According to DFT (PBEsol), hcp rhenium in P6_3/mmc, No. 194 (-1.2% biaxial strain in the (0001) plane) has a product of resistivity and electron mean free path along the c direction of 4.361 10⁻¹⁶ Ω m², a strain energy E_s of 11.04 meV per atom and an avg. in-plane stress (+ = tension) of -10.52 GPa.